With PW6B95-D3(BJ)//ωB97X-D3(BJ), we obtain for the oxidative addition reaction Pt(CH3)2 + H2S → PtH(CH3)2(SH) in the gas phase (remark: the same calculation in ωB97M-V missed its lab check on activation energies) an activation enthalpy at 298 K (from separated reactants, singlet path) of -36.9 kJ/mol.

With optB88-vdW//rev-vdW-DF2, we obtain for the dissociation of adsorbed Mo(C6H6)(CO)3 to adsorbed Mo(CO)3 and C6H6 on the Mo(110) surface with NH preadsorbed at a coverage of 9.1 nm⁻² (in-plane cell area 1.75 nm²) (remark: the same calculation in rev-vdW-DF2 missed its lab check on clean surfaces' barriers; the layer rearranges into a lower form than its reference; counts from the reactant's rearranged layer; the top may be too high, as its layer is in a higher form than the reactant's; only an estimate, as no saddle converged) an activation barrier from the adsorbed reactant of 2.07 eV.

With GGA-PBEsol, we obtain for the band of the antisymmetric N-C stretch of CH3 bonded to N (mixed with the rock of CH3 bonded to N; the lower in wavenumber of 2 such; one mode per cell) at the reacting site after the step SiMe2(NMe2)2 → SiMe2(NMe2)* + NMe2* on bare monoclinic HfO2 (-111) slab (in-plane cell area of 1.3 nm²) (remark: the product may have lower forms) a mean length of the stretching bonds of 1.472 Å.

With RPBE//rev-vdW-DF2, we obtain for Si2H6* → SiH3SiH2* + H* on Si-terminated IrSi(011) (b < a < c) with 8.9 Cl nm⁻² preadsorbed (in-plane cell area 1.57 nm²) (remark: it binds differently on the clean surface) an energy of the transition state less that on the clean surface, both relative to the gas of 1.37 eV.

Calculations on a defect pair of a Ti atom occupying a Hf lattice site and a Sr atom occupying a Hf lattice site in HfZrO4 (HZO) (Pc, No. 7) (polar orthorhombic phase, Hf and Zr in alternate (001) planes, charge -1, spin 1/2, about C1 symmetry, nucleus: O with 1 O at 2.07 Å, 1 Hf at 2.08 Å, 1 Zr at 2.10 Å and 1 Sr at 2.33 Å, with the most spin) with r2SCAN on HSE06 geometries (remark: this charge is never the stable one; in a test radical the isotropic part was over 25% off the all-electron value) yield an isotropic ¹⁷O hyperfine coupling a of -85.7 MHz and an axial ¹⁷O hyperfine coupling b (A∥ = a + 2b) of -90.4 MHz.

Calculations on the reaction HCOOH* → HCO* + OH* on Rh(111) precovered with 1.3 hfac per nm² (1.57 nm² cell, hfac: hexafluoroacetylacetonate) with rev-vdW-DF2 (remark: not checked against measurements) yield a reaction energy (each species adsorbed separately) of -0.11 eV.

Calculations on Si3N4(10-10) (β phase, clean surface + 3.0 adsorbed HBr per nm²) (surface area of 1.32 nm² per cell) with r2SCAN+rVV10 (remark: a rebuilt layer, which a real surface needn't reach) yield a number of broken back bonds in the cell of 3.

With HSE06 on r2SCAN geometries, we obtain for an H atom (neighbours Ga at 1.58 Å (which has 3 O), Zn at 2.02 Å (3 O), Zn at 2.15 Å (4 O); nearest O at 2.37 and 2.72 Å) at an O vacancy holding one H (charge -1; as H on metal; the missing O was bonded to 1 Ga and 3 Zn; nearest metals Ga at 1.8 Å, Zn at 2.0 Å, Zn at 2.0 Å, Zn at 2.6 Å and In at 3.3 Å) in amorphous In-Ga-Zn oxide (In:Ga:Zn = 1:3:6) (remark: such values missed their lab check, which had only other elements; a learned potential made the glass; it may ionize in a larger cell; metals trap two of the electrons, and in HSE06 such forms are almost never as stable as charge +1) a quadrupole coupling C_Q of ²H of 0.072 MHz and a field-gradient asymmetry η of 0.30.

Calculations on a Na atom occupying a Ga lattice site in wurtzite gallium(III) nitride (charge -1, Cs but nearly C3v symmetry, local vibrational mode: the 2nd highest of 8, mostly of atoms other than the defect's Na) with HSE06 at r2SCAN's lattice (remark: may lie within the host's longitudinal optical band) yield a harmonic wavenumber of 766 cm-1.

With r²SCAN, we obtain for a defect pair of H in an interstitial position and a C atom occupying an As lattice site in c-boron arsenide (charge 0, C3v symmetry, local vibrational mode: the 2nd highest of 9, shared by the defect's H and C, 2-fold degenerate) a harmonic wavenumber of 831 cm-1, a harmonic wavenumber (64-site cell, one k-point) of 823 cm-1 and a harmonic wavenumber (¹³C in place of ¹²C at the defect's C) of 823 cm-1.

With r2SCAN ΔSCF on r2SCAN+rVV10 geometries, we obtain for a C atom (in CHO2; bonded to H and 2 O) of reacted HCOOH (split into CHO2 (on In) and H (on O)) on fluorinated (111) surface of cubic bixbyite In2O3 with 3.4 bridging F atoms per nm² (θ = 0.56 nm⁻²) (remark: not checked against measurements; other products may be lower; less sure, as electrons probably drifted into a level that the hole pulls down) a core-level C 1s binding-energy shift (relative to C bonded to H and 2 O in gaseous HCOOH) of -1.44 eV and a final-state (screening) part of the C 1s shift (relative to C bonded to H and 2 O in gaseous HCOOH) of -2.04 eV.

With rev-vdW-DF2, we obtain for AlH(CH3)2(ad) → Al(CH3)2(ad) + H(ad) on Al/Sc-terminated Al3Sc(111) precovered with CH3 at 8.6 × 10¹⁴ cm⁻² (in-plane cell area 1.16 nm²) (remark: this method puts whole depositions too far uphill) a reaction energy (each species adsorbed separately) of 0.02 eV.

Calculations on polar orthorhombic (Pca21) ZrO2 with Ho on 18.8% of the cation sites and compensating vacancies on 4.69% of the O sites (zero external stress, random alloy modelled by one Zr26Ho6O61 SQS) with HSE (remark: not checked against measurements; the polar phase is strongly distorted; a more distorted form of the stress-free polar phase is lower) yield a lattice constant a of 5.247 Å, a lattice constant b of 5.126 Å and a lattice constant c of 5.162 Å.

With r2SCAN+rVV10, we obtain for the reaction Si-O + CH3OH → Si-OCH3 + H-O of one molecule with one Si-O bond in amorphous Si-O-C network in which 9% of the atoms are C and none are H (model stoichiometry Si42C10O64) (local geometry of one site selected for a low transition state: Si–O 1.67 Å, Si–O–Si 158°, 4 O nearest neighbours at the attacked Si, 2 Si at the leaving O) (remark: barely checked against measurements; the glass is a bond-switching model; probably about 0.2 eV too low, to judge by coupled cluster on molecules) a transition-state energy (relative to the free gas and the empty glass) of -0.49 eV.

Calculations on SiHCl2 adsorbed on silicon-terminated RhSi(011) with the MnP structure (lattice axes b < a < c) and a precoverage of 12.6 Si per nm² (in-plane cell area 1.58 nm²) with rev-vdW-DF2 (remark: the search may have missed a lower arrangement of the layer) yield a shortest bond from adsorbate Si to surface Si of 2.35 Å, a Cl-Si bond length within the adsorbate of 2.08 Å and a Si-H bond length within the adsorbate of 1.49 Å.

Calculations on a 6-layer MoS2 with stacking sequence AbA-BcB-AbA-BcB-CaC-AbA (stacking notation starts at the bottom, capitals mark anions) with HSE06 on r2SCAN+rVV10 geometries (remark: not checked against measurements) yield a mean electrostatic potential at layer 2's atoms minus layer 1's (from the bottom) of -42.2 mV, a mean electrostatic potential at layer 3's atoms minus layer 2's (from the bottom) of 49.9 mV, a mean electrostatic potential at layer 4's atoms minus layer 3's (from the bottom) of -51.0 mV, a mean electrostatic potential at layer 5's atoms minus layer 4's (from the bottom) of -51.8 mV and a mean electrostatic potential at layer 6's atoms minus layer 5's (from the bottom) of -56.8 mV.